First-principles data

| Formula | Space group | Case | Method | Substitutional energy [eV] |
|---|---|---|---|---|
| orthorhombic InGa4N5 | Imm2, orthorhombic | substitutional arsenic impurity at the nitrogen site (next to 2 Ga and 2 In), substitution level 1/15 | r2SCAN meta-GGA | 2.6 |
| B8 AlP | - | substitutional palladium impurity at the aluminum site, substitution level 1/24 | DFT (PBEsol) | 0.4 |